{"formula": "Pd₅ZnAl₄", "sg": "P4/mmm", "xc": "r²SCAN", "Zn-site V_zz [×10²¹ V/m²]": -0.50, "asymmetry parameter of the electric field gradient at Zn": 0.00, "absolute value of eQV_zz/h at the zinc nucleus [MHz]": 1.48, "highest Zn NQR frequency [MHz]": 0.443}
{"formula": "YRuZn₂", "sg": "Pnma", "xc": "r²SCAN", "Y-site V_zz [×10²¹ V/m²]": -7.01, "asymmetry parameter of the electric field gradient at Y": 0.36, "Ru-site V_zz [×10²¹ V/m²]": 10.7, "asymmetry parameter of the electric field gradient at Ru": 0.15, "absolute value of eQV_zz/h at the ruthenium nucleus [MHz]": 119, "highest Ru NQR frequency [MHz]": 35.5}
{"formula": "Pd2AuBi2", "sg": "P4/mbm", "xc": "r²SCAN", "Pd-site V_zz [×10²¹ V/m²]": 3.40, "asymmetry parameter of the electric field gradient at Pd": 0.02, "absolute value of eQV_zz/h at the palladium nucleus [MHz]": 54.2, "highest Pd NQR frequency [MHz]": 16.3, "Bi-site V_zz [×10²¹ V/m²]": 26.6, "asymmetry parameter of the electric field gradient at Bi": 0.48}
{"formula": "Tl₂HgZrCl₆", "sg": "R3", "xc": "r²SCAN+rVV10", "Zr-site V_zz [×10²¹ V/m²]": -0.52, "asymmetry parameter of the electric field gradient at Zr": 0.00, "absolute value of eQV_zz/h at the zirconium nucleus [MHz]": 2.23, "highest Zr NQR frequency [MHz]": 0.669}
{"formula": "YMnNi₂", "sg": "R-3m", "xc": "r²SCAN", "Ni-site V_zz [×10²¹ V/m²]": 2.32, "asymmetry parameter of the electric field gradient at Ni": 0.14, "absolute value of eQV_zz/h at the nickel nucleus [MHz]": 9.09, "highest Ni NQR frequency [MHz]": 4.56}
{"formula": "Sc5CoGa2", "sg": "Pbam", "xc": "r²SCAN", "Co-site V_zz [×10²¹ V/m²]": 3.13, "asymmetry parameter of the electric field gradient at Co": 0.87, "absolute value of eQV_zz/h at the cobalt nucleus [MHz]": 31.8, "highest Co NQR frequency [MHz]": 6.26, "Ga-site V_zz [×10²¹ V/m²]": 6.86, "asymmetry parameter of the electric field gradient at Ga": 0.03}
{"formula": "Na₂CaNpBr₈", "sg": "P2/m", "xc": "r²SCAN+U", "Na-site V_zz [×10²¹ V/m²]": 0.75, "asymmetry parameter of the electric field gradient at Na": 0.13, "absolute value of eQV_zz/h at the sodium nucleus [MHz]": 1.88, "highest Na NQR frequency [MHz]": 0.945, "Ca-site V_zz [×10²¹ V/m²]": -3.84, "asymmetry parameter of the electric field gradient at Ca": 0.34}
{"formula": "D0a TaNi₃", "xc": "r²SCAN", "Ta-site V_zz [×10²¹ V/m²]": 8.78, "asymmetry parameter of the electric field gradient at Ta": 0.12, "absolute value of eQV_zz/h at the tantalum nucleus [MHz]": 673, "highest Ta NQR frequency [MHz]": 144}
{"formula": "BaCaBi₃", "sg": "Pnna", "xc": "r²SCAN+rVV10", "Ba-site V_zz [×10²¹ V/m²]": 3.21, "asymmetry parameter of the electric field gradient at Ba": 0.55, "absolute value of eQV_zz/h at the barium nucleus [MHz]": 18.3, "highest Ba NQR frequency [MHz]": 9.62, "Ca-site V_zz [×10²¹ V/m²]": 1.25, "asymmetry parameter of the electric field gradient at Ca": 0.45}
{"formula": "Sc3Ag2Zn", "sg": "P-3m1", "xc": "r²SCAN", "Zn-site V_zz [×10²¹ V/m²]": -0.04}
{"formula": "C15H14CuIN6O2", "sg": "P-1", "xc": "r²SCAN+rVV10", "Cu-site V_zz [×10²¹ V/m²]": -4.50, "asymmetry parameter of the electric field gradient at Cu": 0.91, "absolute value of eQV_zz/h at the copper nucleus [MHz]": 23.9, "highest Cu NQR frequency [MHz]": 13.5, "I-site V_zz [×10²¹ V/m²]": 24.6, "asymmetry parameter of the electric field gradient at I": 0.73}
{"formula": "Ba₄Cu₂Sc₂O₉", "sg": "Fmmm", "xc": "r²SCAN+U", "Ba-site V_zz [×10²¹ V/m²]": 10.1, "asymmetry parameter of the electric field gradient at Ba": 0.91, "absolute value of eQV_zz/h at the barium nucleus [MHz]": 57.5, "highest Ba NQR frequency [MHz]": 32.5, "Cu-site V_zz [×10²¹ V/m²]": 7.44, "asymmetry parameter of the electric field gradient at Cu": 0.56}
{"formula": "Ti₆CoPd₅", "sg": "C2/m", "xc": "r²SCAN", "Co-site V_zz [×10²¹ V/m²]": -4.87, "asymmetry parameter of the electric field gradient at Co": 0.49, "absolute value of eQV_zz/h at the cobalt nucleus [MHz]": 49.5, "highest Co NQR frequency [MHz]": 10.3}
{"formula": "La₅Ni₂Si", "sg": "I4/mcm", "xc": "r²SCAN", "Ni-site V_zz [×10²¹ V/m²]": -4.89, "asymmetry parameter of the electric field gradient at Ni": 0.03, "absolute value of eQV_zz/h at the nickel nucleus [MHz]": 19.1, "highest Ni NQR frequency [MHz]": 9.58, "Si-site V_zz [×10²¹ V/m²]": -1.24, "asymmetry parameter of the electric field gradient at Si": 0.00}
{"formula": "Sc3FePd2", "sg": "P4/mmm", "xc": "r²SCAN", "Fe-site V_zz [×10²¹ V/m²]": 0.69, "asymmetry parameter of the electric field gradient at Fe": 0.00, "Pd-site V_zz [×10²¹ V/m²]": -3.02, "asymmetry parameter of the electric field gradient at Pd": 0.00, "absolute value of eQV_zz/h at the palladium nucleus [MHz]": 48.2, "highest Pd NQR frequency [MHz]": 14.4}
{"formula": "CsTlCaCl₆", "sg": "P312", "xc": "r²SCAN+rVV10", "Ca-site V_zz [×10²¹ V/m²]": 0.39, "asymmetry parameter of the electric field gradient at Ca": 0.00, "absolute value of eQV_zz/h at the calcium nucleus [MHz]": 0.384, "highest Ca NQR frequency [MHz]": 0.082, "Cl-site V_zz [×10²¹ V/m²]": 12.3, "asymmetry parameter of the electric field gradient at Cl": 0.32}